We ran HSE06 on r2SCAN+rVV10 geometries on monoclinic (P21/c) HfO2 with Sr on 6.25% of the cation sites and compensating vacancies on 3.12% of the O sites (clamped to the polar phase's (001) plane at +2% biaxial strain, in its own lowest orientation, one quasi-random Hf30Sr2O62 cell) (remark: not checked against measurements) and found that its calculated band gap (counting any defect levels) is 5.0 eV.
We ran r2SCAN+rVV10 on ZrO$_{2}$:Y (18.8 cat%) in the monoclinic P21/c phase with compensating V_O on 4.69% of sites (fully relaxed, single Zr$_{26}$Y$_{6}$O$_{61}$ SQS) (remark: not checked against measurements) and found that its calculated band gap (counting any defect levels) is 4.0 eV.
When rutile-structured TiO$_{2}$ with 2 aluminum substituted for titanium and 1 missing oxygen atom per 8 formula units ((110) film, biaxial strain ε = +1%, minimum-energy configuration among those sampled, Cm space group) is calculated with LDA (remark: not checked against measurements), the calculated band gap is 2.1 eV.
We ran HSE06 on HfO$_{2}$:Yb (18.8 cat%) in the monoclinic P21/c phase with compensating V_O on 4.69% of sites (fully relaxed, single Hf$_{26}$Yb$_{6}$O$_{61}$ SQS) (remark: not checked against measurements; 4f levels left out) and found that its calculated band gap (counting any defect levels) is 5.3 eV.
When HfO$_{2}$ in the antipolar Pbca structure, dual-substituted on the cation sublattice with 12.5% In and 12.5% Ta (fully relaxed, single Hf$_{24}$In$_{4}$Ta$_{4}$O$_{64}$ SQS) is calculated with HSE06 on r2SCAN+rVV10 geometries (remark: not checked against measurements), the calculated band gap (counting any defect levels) is 5.2 eV.
When AlN (wurtzite), Sc content 50% of all cation sites, adjacent basal planes filled in turn by Sc (Al$_{24}$Sc$_{24}$N$_{48}$ cell at its equilibrium lattice parameters) is calculated with PBEsol (remark: the same calculation in HSE06 missed its lab check), the calculated band gap (counting any defect levels) is 3.1 eV.
We ran r2SCAN+rVV10 on polar orthorhombic (Pca21) HfO$_{2}$ (lattice-matched to the polar phase's (011) plane under +1% biaxial strain, in its own preferred orientation by energy) (remark: not checked against measurements) and found that its calculated band gap is 5.0 eV.
We ran HSE06 on r2SCAN+rVV10 geometries on wurtzite AlN doped with 16.7% Lu on the cation sites (film orientation (0001), 0% biaxial strain, Al$_{40}$Lu$_{8}$N$_{48}$ simulation cell, one quasi-random structure) (remark: this method missed its lab check) and found that its calculated band gap (counting any defect levels) is 4.9 eV.
We ran PBEsol on Y-doped polar orthorhombic Hf$_{0.5}$Zr$_{0.5}$O$_{2}$ (Pca2₁) with Y on 12.5% of cation sites and charge-compensating vacancies on 3.12% of O sites (film orientation (111), +2% biaxial strain, Hf$_{14}$Zr$_{14}$Y$_{4}$O$_{62}$ simulation cell, one quasi-random structure) (remark: not checked against measurements; the polar phase is strongly distorted) and found that its calculated band gap (counting any defect levels) is 3.7 eV.
We ran HSE06 on Y-doped wurtzite Zn$_{0.67}$Mg$_{0.33}$O with Y on 4.17% of cation sites and charge-compensating vacancies on 2.08% of cation sites (fully relaxed, single Zn$_{29}$Mg$_{16}$Y$_{2}$O$_{48}$ SQS) (remark: this method missed its lab check) and found that its calculated band gap (counting any defect levels) is 3.1 eV.
We ran HSE06 on r2SCAN+rVV10 geometries on an α-PbO$_{2}$-type (TiO$_{2}$)_8 cell with 7 Ti → Ge (one SQS realization, zero-stress geometry, s.g. C2) (remark: not checked against measurements; the α-PbO2-type cell's phonons weren't tested) and found that its calculated band gap is 4.5 eV.
When polar orthorhombic ZrO$_{2}$ with both Sn substitution (3.12% of cation sites) and uncompensated O-site vacancies (3.12% of O sites) (fully relaxed, single Zr$_{31}$SnO$_{62}$ SQS) is calculated with HSE06 (remark: not checked against measurements), the calculated band gap (counting any defect levels) is 2.4 eV.